r2SCAN gives orthorhombic Y2Cu2O2SeS (Imma, #74) an E_form of -2.23 eV/atom.
PBEsol gives MnFe3 (P63/mmc) (remark: doubtful) a volume of 10.0 A^3/atom.
r2SCAN gives Sc3Te2Se2 (C2/m) an electronic density of states near the Fermi level (within about 0.2 eV) of 0.340 states/eV per atom.
HSE12s predicts that a (100)-oriented tetragonal SrCaNb2O6 surface (I-42m, #121) (t_film = 5.6 Å) has an electronic density of states near the Fermi level (within about 0.2 eV) of 0.461 states/eV per atom.